Simulation summary

formula & space group & system & theory & remark & result \\
\hline
breakup of free Cr(C₂H₄)(CO)₅⁻ (a cluster of weakly interacting fragments) into the Cr(CO)₅⁻ anion and neutral C₂H₄ & - & - & ωB97M-V//ωB97X-D3(BJ) & not checked against measurements & ΔE_diss(0 K) 0.09 eV \\
Si2CN4 & Aea2 & Nb on C's site & DD-RSH-CAM & less sure for a partly filled d or f shell; the carriers may be the host's own; a charge may not be stable; this method missed its lab check & transition level (-1/-3) above Ev 5.43 eV; transition level (-1/-3) below Ec 2.03 eV \\
A-type La₂O₃ & - & O vacancy complexed with a Zr substitutional on La (V_O–Zr_La), charge 0, spin 1/2, on the O site with 4 La at a mean 2.39 Å, about Cs symmetry, nucleus: Zr with 4 O at 2.06 to 2.24 Å, part of the defect and with the most spin & r²SCAN on HSE06 geometries & this charge is never the stable one & atomic spin population (Voronoi partitioning) 0.084 electrons \\
SiO₂(101) (α-cristobalite, 4.9 single silanols/nm²) & - & reaction O-Zr(C5H5)(OH)2* + H2O → O-Zr(OH)3* + CpH (co-reactant's ligand exchange; following O-H* + ZrCp(NMe2)3 → O-Zr(C5H5)(NMe2)2* + HNMe2 and then O-Zr(C5H5)(NMe2)2* + H2O → O-Zr(C5H5)(NMe2)(OH)* + HNMe2 and then O-Zr(C5H5)(NMe2)(OH)* + H2O → O-Zr(C5H5)(OH)2* + HNMe2; the grafted Zr is bonded to one O of the surface), 1.63 nm² surface cell & RPBE//r²SCAN+rVV10 & r2SCAN+rVV10 missed its lab check on barriers; a higher saddle may lie on the way; a lower path may exist & barrier height ΔE‡ referenced to the adsorbed reactant state 0.79 eV; saddle-point energy relative to the reactant asymptote 0.75 eV; reverse activation energy relative to the adsorbed products 0.64 eV; overall energy barrier including desorption (largest rise from any state to a subsequent one) 0.79 eV \\
gaseous Cr(CO)4(PF3) & - & name: tetracarbonyl(trifluorophosphine)chromium & ωB97M-V//ωB97X-D3(BJ) & - & ΔE_relax (anion, neutral geometry → anion geometry) -0.33 eV \\
beta-Ga₂O₃ (010) (clean surface) & - & surface Ga atom (bonded to 3 O, and to S of the adsorbate; level with the adsorbate-free surface's top heavy atom; one of 2 alike) beside reacted H2S (split into SH (on Ga) and H (on O)), coverage = 0.73/nm2 & HSE06 ΔSCF on r²SCAN+rVV10 geometries & its lab check passed, but had no case like this; the surface is metastable, as it has a lower form; its calibration, in a metal, may not carry over; other products may be lower & Ga 2p3/2 core-level binding energy (CLBE, from the surface's pre-adsorption vacuum level, aligned to one measured peak) 1123.12 eV \\
Ni2Al3 & P-3m1 & Fe migration by the vacancy mechanism, on Ni's site, paired with a vacancy of Ni & RPBE on r²SCAN geometries & not checked against measurements; the whole cell distorts, so it may depend on the cell's size; activation energies built on it missed their lab check & migration barrier within the (001) plane 2.43 eV; upper-bound activation energy for migration in three dimensions 2.45 eV; highest saddle-point energy for solute jumps, relative to the most stable solute–vacancy pair 2.43 eV \\
reaction SiH₃N(CH₃)₂* → N(CH₃)₂* + SiH₃* on Si-terminated TaSi₂(10-12) precovered with 7.9 CH₃ per nm² & - & 1.53 nm² surface supercell & r²SCAN+rVV10//rev-vdW-DF2 & the same calculation in rev-vdW-DF2 missed its lab check on clean surfaces' barriers; the layer has a lower arrangement that the search missed; the saddle has no imaginary mode on a rigid slab; the surface itself rearranges; the layer rearranges into a higher form than its reference, and a lower one may exist & energy of the activated complex relative to the reactant in the gas phase 0.99 eV \\
an extra Mo atom in amorphous TeO2 & - & charge 0, mean over cells & PBEsol on r²SCAN geometries & not checked against measurements; a learned potential made the glass; a saddle is unconfirmed; a lower path may be missing & energy barrier to migrate 10 Å from the most stable site 4.43 eV \\
gaseous Sc(OEt)3⁻ & - & doublet, anion of: triethoxoscandium & ωB97X-D3(BJ) & - & ZPE 5.682 eV \\
substitutional Ni on the Si site 2.3 Å below the Mo/Si-terminated (110) surface of tetragonal MoSi₂ & - & - & rev-vdW-DF2 & - & Δz of Ni from the topmost clean-surface atoms (positive outward) -2.23 Å; off-site relaxation distance of nickel 0.08 Å; Ni–Si nearest-neighbour distance 2.35 Å; Ni–Mo nearest-neighbour distance 2.61 Å; QTAIM charge of Ni -0.34 e; maximum host-atom displacement Δr_max 0.23 Å \\
B4 ZnO & - & S substitutional on O (S_O), total spin moment of 0 μB in the +2 charge state and 1 μB in the +1 charge state & HISS & one charge is never the lowest (negative U); one vibration describes it poorly; from an extrapolated curve; such values missed their lab check & Huang-Rhys parameter for charge state +2, from the relaxed geometry of charge state +1 39; Huang-Rhys parameter for charge state +1, from the relaxed geometry of charge state +2 96 \\
Al(CH3)3 adsorbed on Al-terminated Al3Ti(110) precovered with 3.6 N(CH3)2 per nm² & - & 1.4 nm² cell & r²SCAN+rVV10//rev-vdW-DF2 & the same calculation in rev-vdW-DF2 missed its lab check on clean surfaces; an adsorbed state may be short-lived; it may split as it lands & adsorption energy, with more negative values meaning stronger binding -0.55 eV \\
monoclinic ZrO2 & P21/c & Te on O's site, charge +1, spin 1/2, on the O site with 3 Zr at a mean 2.09 Å, about C1 symmetry, nucleus: O with 4 Zr at 2.18 to 2.30 Å and 1 O at 2.51 Å, 2.88 Å from the atom with the most spin & HSE06 & this charge is never the stable one & ¹⁷O A_iso -27.8 MHz; anisotropic ¹⁷O hyperfine coupling constant b (A∥ = a + 2b) -6.85 MHz; atomic spin population (Voronoi partitioning) 0.053 electrons; s contribution to the site's PAW-sphere spin magnetisation 0.003 electrons; site-projected net spin of p character (PAW sphere) 0.034 electrons \\
amorphous In-Zn oxide (In:Zn = 2:1) & - & O atom (neighbours Zn at 1.96 Å (which has 4 O), In at 2.04 Å (5 O), In at 2.13 Å (6 O)), defect-free, quenched sample 6, 1 eV broadening, energy scale calibrated to ZnO's measured peak & LAK with a full core hole on r²SCAN geometries & such values missed their lab check; a learned potential made the glass & rising-edge energy at 0.25 Mb in the O K-edge absorption spectrum 531.59 eV; spectral centroid Ec of the oxygen K-edge absorption in the range 528 to 548 eV 538.27 eV; 1st peak energy in O K-XANES (of 3 peaks) 533.5 eV; O K-edge NEXAFS peak energy (2nd peak out of 3) 536.9 eV; O K-edge XANES peak position (peak 3 of 3) 546.0 eV \\
4H-SiC & P6₃mc & C vacancy complexed with a B substitutional on C (V_C–B_C), kk configuration on C sites, total magnetic moment 1 μ_B for q = 0 and 0 μ_B for q = -1 & HISS & such values missed their lab check & vertical transition energy for radiative electron capture, initial charge state 0 0.58 eV; vertical excitation energy from the defect level to the CBM, initial charge state -1 2.13 eV; classical (Franck-Condon) emission energy for radiative hole capture at charge -1 1.55 eV; vertical excitation energy from the VBM to the defect level, initial charge state 0 3.11 eV \\
Al(111) (clean surface) & - & ordered monolayer of the phosphonic acid C6H7O3P (R-PO(OH)2 → RPO3H* + ½ H2, R = phenyl), molecules packed at 3.63 per nm², 1 to a cell & BEEF-vdW on rev-vdW-DF2 geometries & not checked against measurements & work function Φ of the uncoated substrate 4.29 eV \\
2H-MoSe₂:I (P63/mmc, 6.25% Se-site substitution, [I] = 2.0×10²¹ cm⁻³) & - & layered bulk, neutral dopants in a periodic supercell, undoped r2SCAN+rVV10 lattice parameters, without SOC & HSE06 on r²SCAN+rVV10 geometries & not checked against measurements; its carriers are neither clearly free nor bound; the conduction band edge is ill-defined & doping-induced shift of the lowest sublevel of the split conduction band edge (majority spin) -0.790 eV; spectral weight of the lowest majority-spin level of the split conduction band minimum 21 %; doping-induced shift of the second-lowest sublevel of the split conduction band edge (majority spin) -0.272 eV; spectral weight of level 2 (second-lowest in energy) of the split conduction band edge, majority spin 31 %; shift on doping of the third-lowest level of the split conduction band edge (majority spin) -0.074 eV; percentage spectral weight of the third-lowest split CBM level, majority-spin channel 24 % \\
Ir(111) (clean surface) & - & ordered monolayer of the amine C12H27N (R-NH2 → RNH2*, R = dodecyl), molecules packed at 4.49 per nm², 2 to a cell & BEEF-vdW on rev-vdW-DF2 geometries & not checked against measurements; a thicker slab probably binds a little more strongly & energy of reaction per attached molecule starting from the unfunctionalised substrate and the gas (negative if downhill) -1.40 eV \\
monoclinic HfO2 & P21/c & Nb on Hf's site next to interstitial O, charge -2, spin 1/2, about C1 symmetry, nucleus: Hf with 7 O at 2.03 to 2.33 Å, 3.41 Å from the atom with the most spin & r²SCAN on HSE06 geometries & hardly checked against measurements for such a metal; the isotropic part lacks core polarization & A_iso(¹⁷⁷Hf) 9.30 MHz; ¹⁷⁷Hf dipolar HFC A_dip (A∥ = A_iso + 2A_dip) 0.35 MHz \\
adsorbed NH₂ on Ru(10-15) bearing 1.2 preadsorbed 2,3-dimethylbutadiene (dmbd) molecules per nm² & - & 1.69 nm² cell, dmbd: 2,3-dimethylbutadiene & r²SCAN+rVV10//rev-vdW-DF2 & the same calculation in rev-vdW-DF2 missed its lab check on clean surfaces; the clean surface's cell may differ in width & adsorption energy relative to that on the clean surface (positive = destabilized) 0.01 eV \\
InGaZnO₄ in the amorphous state & - & reaction Zn-O + NH3 → Zn-NH2 + H-O of one molecule with one Zn-O bond, bond with min. ETS among those tested & PBE0-D3(BJ) on r²SCAN+rVV10 geometries & barely checked against measurements; a learned potential made the glass; probably about 0.2 eV too low, to judge by coupled cluster on molecules; the search is unsure in glasses with a metal; the molecule may have easier ways to react; the attacked bond doesn't fully break; a higher saddle may lie on the way; includes the molecule's move from another atom, where it may react more easily & E_act with respect to the molecule's most favorable state next to the bond 0.62 eV \\
amorphous In-Ga-Zn-O (In:Ga:Zn = 1:4:1) & - & In atom (neighbours O at 2.11, 2.13, 2.16, 2.23, 2.24 and 2.27 Å; nearest metal Ga at 3.03 Å; 5.25 Å from the defect) at an O vacancy (charge +1; the missing O was bonded to 2 Ga and 1 Zn; nearest metals Ga at 1.7 Å, Ga at 2.5 Å, Zn at 2.6 Å, Ga at 2.9 Å and Ga at 3.5 Å) & LAK on r²SCAN geometries & a learned potential made the glass; it may ionize in a larger cell; this form is never the stable one in HSE06 & atomic s spin population ρs in the PAW sphere 0.003 electrons; spin-up minus spin-down p occupancy of the atom's PAW sphere 0.001 electrons; on-site d spin population (PAW sphere) 0.000 electrons \\
otherwise H-terminated Si(110) & - & band of the bend of SiH bonded to three Si (4 modes per cell) beside the reacting site before the step SiH3Cl(g) → SiH3* + Cl* (at two bonded surface atoms (bare Si and bare Si)), 1.3 nm² supercell & PBEsol & not checked against measurements; rough, from few k-points & infrared intensity per cell, sum of the two in-plane polarizations 1100 km/mol \\